First-principles data

At the DFT (r2SCAN) level, OsPtSi(010) [Pnma, #62] shows a surface energy per unit area of 2.23 J m⁻².
At the DFT (r2SCAN) level, TlPaO₃(210) [Pm3̄m, #221] shows a surface energy per unit area of 0.94 J m⁻².
At the r²SCAN+rVV10 level, the (100) surface of Ba2SbH [P4/nmm] shows a surface energy per unit area of 0.60 J m⁻².
At the DFT (r2SCAN) level, the (10-12) surface of Ti2ZnN [P63/mmc] shows a surface energy per unit area of 2.09 J m⁻².
At the r²SCAN+rVV10 level, the (211) surface of Yb4AuGa3 [Im-3m] shows a surface energy per unit area of 1.23 J m⁻².
At the DFT (r2SCAN) level, BaRh₂B₂(110) [Fddd, #70] shows a surface energy per unit area of 1.04 J m⁻².
According to DFT (r2SCAN), RaAl₂Ge₂(112̄0) [P3̄m1, #164] has a surface energy per unit area of 0.56 J m⁻².
At the DFT (PBE) level, KCu₂Se₂(001) [I4/mmm, #139] shows a surface energy per unit area of 0.24 J m⁻².
At the r²SCAN+rVV10 level, Hf₂Cd(001) [I4/mmm, #139] shows a surface energy per unit area of 1.70 J m⁻².
At the DFT (PBE) level, Th₃Ga₂(100) [P4/mbm, #127] shows a surface energy per unit area of 1.25 J m⁻².
According to r²SCAN+rVV10, ThRu(100) [Pm3̄m, #221] (a different cut) has a surface energy per unit area of 1.83 J m⁻².
At the DFT (r2SCAN) level, KRh₂B₂H(001) [P4/mmm, #123] (a different cut) shows a surface energy per unit area of 0.70 J m⁻².